## Fe6V7 [R-3m, rhombohedral]
DFT-r2SCAN results
remark: doubtful; without LO-TO splitting
ω_max(Γ): 419 cm^-1

## Hg2MgTe3 [Imm2, orthorhombic]
PET-MAD-S 1.6+D3(BJ) (machine-learned potential) results
remark: without LO-TO splitting
ω_max(Γ): 252 cm^-1

## BaCo2F6 [P-31m, trigonal]
PET-OMat-S (machine-learned potential) results
remark: without LO-TO splitting
ω_max(Γ): 420 cm^-1

## Ag2Na2Se4Th [C2/m, monoclinic]
DFT-PBEsol results
remark: without LO-TO splitting
ω_max(Γ): 182 cm^-1

## Cd4Te5Zn [I-4, tetragonal]
PET-OMAD-S (machine-learned potential) results
remark: without LO-TO splitting
ω_max(Γ): 174 cm^-1

## CuIrMg3 [Cmcm, orthorhombic]
PET-OMat-S (machine-learned potential) results
remark: without LO-TO splitting
ω_max(Γ): 307 cm^-1

## As2CoCr [Pmn21, orthorhombic]
DFT-PBEsol results
remark: without LO-TO splitting
ω_max(Γ): 336 cm^-1

## Cu2Hf3PtZn3 [P-62m, hexagonal]
PET-MAD-S 1.6 (machine-learned potential) results
remark: doubtful: it relaxed to a cell whose proportions differ from the given one's by over 8%; without LO-TO splitting
ω_max(Γ): 224 cm^-1